Computed values

Cl/Si(111), reaction SiH4(g) + Cl* → H* + SiH3Cl(g) (exchange with a surface group; the two bonds swap partners) at a surface Si atom, A = 1.15 nm² per surface cell by HSE06-D3(BJ)//r2SCAN+rVV10 with a CCSD(T) cluster correction (remark: not checked against measurements) => adsorption energy before reaction (negative if bound) -0.16 eV, reaction energy (from the separated reactants to the separated products) -0.03 eV, reaction energy (from the separated reactants to the adsorbed products, before desorption) -0.31 eV, desorption energy of the gaseous product 0.28 eV
α-cristobalite SiO2(101) with 4.9 single silanols per nm², etch step (*O)Si(OH)3 + HF(g) → *OH + SiF(OH)3(g) (HF breaking the last Si-O back bond; once the site has reacted with 2 H2O), 1.63 nm² cell by r2SCAN+rVV10 (remark: not checked against measurements) => adsorption energy before reaction (negative if bound) -0.74 eV, reaction energy (from the separated reactants to the separated products) 0.36 eV, reaction energy (from the separated reactants to the separated products, at the best site found) 0.24 eV, reaction energy (from the separated reactants to the adsorbed products, before desorption) -0.89 eV, desorption energy of the gaseous product 1.25 eV
amorphous Si<sub>3</sub>N<sub>4</sub> functionalized with NH<sub>2</sub> (4.3/nm²) and NH (4.3/nm²), etch step (*N)3Si(NH2) + H2O(g) → (*N)3Si(OH) + NH3(g) (H2O replacing NH2), Si site with initial Si-N bond lengths of 1.72, 1.75, 1.77 and 1.77 Å, cleavage of the 1.72 Å bond, 1.16 nm² surface cell by HSE06-D3(BJ)//r2SCAN+rVV10 (remark: not checked against measurements; one patch of a glass that a learned potential made; one site of one small amorphous model; the surface is metastable, as it has a lower form) => adsorption energy before reaction (negative if bound) -0.71 eV
Si<sub>0.5</sub>Ge<sub>0.5</sub>(100)-(2×1) with one H per dimer atom, etch step (*Ge)(*GeH)(*Si)SiH + HF(g) → (*Ge)(*Si)SiHF + *GeH2 (HF breaking the Si-Ge dimer bond), site with one Si atom initially bonded to one H (1.49 Å), one Si (2.36 Å) and two Ge (2.40, 2.45 Å), 1.22 nm² surface cell by rev-vdW-DF2//r2SCAN+rVV10 (remark: not checked against measurements; one random arrangement of the alloy) => adsorption energy before reaction (negative if bound) -0.19 eV, reaction energy (from the separated reactants to the product) -1.07 eV
a-HfO<sub>2</sub> with 6.7 F/nm², etch step *HfF5 + HCl(g) → *HfF5-Cl + H (on 1 O) (HCl splitting its H-Cl bond), at a site where one Hf atom starts bonded to F at 1.89, F at 2.06, F at 2.09, F at 2.15, F at 2.16, O at 1.96 Å, 1.19 nm² cell by RPBE//r2SCAN+rVV10 (remark: not checked against measurements; one patch of a glass that a learned potential made; one site of one small amorphous model; the surface is metastable, as it has a lower form) => adsorption energy before reaction (negative if bound) 0.12 eV, reaction energy (from the separated reactants to the product) 0.21 eV
Ge(110) with a single hydrogen atom chemisorbed on each first-layer germanium atom, etch step (*Ge)(*GeH)2GeF + H2O(g) → (*Ge)(*GeH)GeF(OH) + *GeH2 (H2O breaking the Ge-Ge chain bond), simulation cell of 1.36 nm² by HSE06-D3(BJ)//r2SCAN+rVV10 with a ωB97M-V cluster correction (remark: not checked against measurements) => adsorption energy before reaction (negative if bound) -0.29 eV, reaction energy (from the separated reactants to the product) 0.76 eV